Computed values

DFT (r2SCAN) predicts that Cs$_{3}$VO$_{2}$S$_{2}$ [Imm2] (remark: doubtful: it relaxed to a cell whose proportions differ from the given one's by over 8%) has an orientationally averaged effective hole mass (harmonic average) of 1.969 m₀. r2SCAN-L gives Cu$_{2}$ZnSiSSe$_{3}$ [Cm] an orientationally averaged effective hole mass (harmonic average) of 0.382 m₀. DFT (LDA) gives CaZnMo$_{2}$O$_{8}$ (calcium zinc molybdenum oxide) [I$\bar{4}$] (remark: doubtful) an orientationally averaged effective hole mass (harmonic average) of 2.023 m₀. DFT (LDA) predicts that ordered CaSn$_{0.5}$Ge$_{0.5}$P$_{2}$ [I$\bar{4}$] has an orientationally averaged effective hole mass (harmonic average) of 0.365 m₀. optB88-vdW predicts that SrMg5P4 [P-3m1] has an orientationally averaged effective hole mass (harmonic average) of 0.310 m₀, a Hill-averaged shear modulus G$_{H}$ of 34.85 GPa, a modulus of elasticity (Hill average) of 87.69 GPa, a C11 of 112.6 GPa and a C12 of 47.39 GPa. vdW-DF2 gives Rb$_{2}$Ra$_{2}$SO$_{2}$ [C2/m] (remark: doubtful) an orientationally averaged effective hole mass (harmonic average) of 1.374 m₀. DFT (PBEsol) gives Rb$_{4}$I$_{3}$BrF$_{4}$ [Amm2] an orientationally averaged effective hole mass (harmonic average) of 1.249 m₀, a Hill-averaged shear modulus G$_{H}$ of 6.07 GPa, a modulus of elasticity (Hill average) of 16.50 GPa, a highest Γ-point phonon frequency of the simulation cell of 276.1 1/cm, an excess enthalpy over a mechanical mixture of I4/mmm RbBrF and I4/mmm RbIF of -4.084 meV atom⁻¹ and a Voigt-Reuss-Hill Poisson ratio ν$_{VRH}$ of 0.359. DFT (r2SCAN) gives ordered Mg$_{0.25}$Cd$_{0.75}$Se$_{0.25}$Te$_{0.75}$ [Amm2] an orientationally averaged effective hole mass (harmonic average) of 0.288 m₀, a Hill-averaged shear modulus G$_{H}$ of 14.12 GPa, a modulus of elasticity (Hill average) of 38.07 GPa, a highest Γ-point phonon frequency of the simulation cell of 265.2 1/cm, a Voigt-Reuss-Hill Poisson ratio ν$_{VRH}$ of 0.348 and a v$_{L}$ (polycrystal) of 3.431 km s⁻¹. DFT (r2SCAN) gives AgBGeO$_{4}$ [I$\bar{4}$] (remark: doubtful) an orientationally averaged effective hole mass (harmonic average) of 3.275 m₀. TASK predicts that ordered GaSe$_{0.75}$S$_{0.25}$ [P6$_{3}$mc] has an orientationally averaged effective hole mass (harmonic average) of 0.457 m₀. PBEsol+D3(BJ) gives PbHg$_{2}$ZnS$_{4}$ (lead mercury zinc sulfide) [R3m] an orientationally averaged effective hole mass (harmonic average) of 0.424 m₀. DFT (r2SCAN) gives PbZn$_{3}$Se$_{3}$Te [Pmm2] (remark: doubtful) an orientationally averaged effective hole mass (harmonic average) of 0.343 m₀. DFT (PBEsol) gives Na2Li2CaP2 [R-3m] an orientationally averaged effective hole mass (harmonic average) of 0.392 m₀, a Hill-averaged shear modulus G$_{H}$ of 28.75 GPa, a modulus of elasticity (Hill average) of 69.01 GPa, a C11 of 89.68 GPa and a C12 of 20.06 GPa. optB88-vdW gives SrMgAsBr [P4/nmm] an orientationally averaged effective hole mass (harmonic average) of 1.117 m₀. DFT (PBEsol) gives Ca$_{2}$Zn$_{2}$O$_{2}$SeTe [P3m1] an orientationally averaged effective hole mass (harmonic average) of 0.292 m₀, a Hill-averaged shear modulus G$_{H}$ of 28.87 GPa, a modulus of elasticity (Hill average) of 74.75 GPa, a C11 of 114.7 GPa and a C12 of 50.19 GPa. DFT (r2SCAN) gives ordered Mg$_{0.25}$Zn$_{0.25}$Cd$_{0.5}$Te [Cm] an orientationally averaged effective hole mass (harmonic average) of 0.274 m₀, a highest Γ-point phonon frequency of the simulation cell of 258.8 1/cm and an excess enthalpy over a mechanical mixture of Cm MgCdTe$_{2}$ and Cm ZnCdTe$_{2}$ of 5.209 meV atom⁻¹.